First-principles data

| compound | symmetry | theory | result |
|---|---|---|---|
| TbCuSnS3 | P2_1/m | r2SCAN shifted to the HSE06 gap | refractive index n (λ → ∞) 2.81; ε_∞ 7.91; 589 nm refractive index 3.11; birefringence Δn at long wavelengths 0.055; birefringence at 589 nm 0.072; direct absorption onset at α = 1 μm⁻¹ 2.44 eV |
| Pt2PdGa | Fmmm | r2SCAN | 4p orbital population per Ga atom (occupied states) 2.1; centre of gravity of the occupied Ga 4p states with respect to the Fermi energy -4.46 eV |